Calculated properties

Compound  Space group  System  Theory  Remark  Result
Sb2SSe2  R-3m  -  r2SCAN+D4  -  heat of formation -0.29 eV per atom
Zr2TiSe6  P-31m  sheet, 1 layer  rVV10  -  computed direct band gap 0.575 eV
Y2RhPd (110) surface  Fm-3m, No. 225  d_slab = 9.7 Å  DFT-LDA  -  vacuum work function 3.64 eV
Ta2IrCo2  P4/mbm, No. 127  -  PET-OMat-S (machine-learned potential)  -  incompressibility 250 GPa
PdCu2Sn2 (11-20) surface  P-6m2, No. 187  d_slab = 6.6 Å  hybrid DFT (HSE06)  doubtful: it includes the strain energy of another functional's geometry  surface formation energy 0.79 J m-2
V4N3 (100) surface  I4/mmm, No. 139  d_slab = 10.1 Å  vdW-DF3-opt1  -  vacuum work function 3.80 eV
VPt3S8  P-3m1, No. 164  Bi dopant on a Pt site (site 1 of 2), 1/9 substitution  r2SCAN+rVV10  -  DOS within ~0.4 eV of E_F 0.300 states/eV per atom; spin polarization ratio near the Fermi energy 62.04 %; maximum spin magnetic moment on a single atom 1.394 Bohr magnetons
Al2BAs3  I-4m2  -  MACE-MPA-0 (machine-learned potential)  -  atomic volume 20.1 Å³/atom
Fe5Pd7  C2/m  (100) surface, 13.2 Å film  DFT-LDA  -  net spin moment 1.44 μB/atom
Nb3Rh7 (100) surface  C2/m, No. 12  d_slab = 13.7 Å  DFT (r2SCAN)  -  DOS within ~0.2 eV of E_F 0.686 states/eV per atom
Sn2Ge3SiN8  R3m, No. 160  neutral vacancy on the Sn sublattice (6-fold site), vs. pure elements, 28 atoms/cell  DFT (r2SCAN)  -  ΔE_f 6.67 eV
Ca2ScCu9  C2/m  (100) surface, 12.2 Å film  DFT (r2SCAN)  -  surface formation energy 1.08 J m-2